DFT results

Compound	Symmetry	System	Functional	Result
WIrCoCu	F-43m	pressure: 4 GPa	PBEsol	DOS near EF (about ±0.2 eV) 0.594 states/eV per atom; mean magnitude of the group velocity on the Fermi surface 2.679 10⁵ m/s; spin polarization around the Fermi energy 50.45 %; largest local magnetic moment (spin contribution) 0.913 Bohr magnetons
BaAuSn	P63/mmc	-	r2SCAN	DOS near EF (about ±0.2 eV) 1.051 states/eV per atom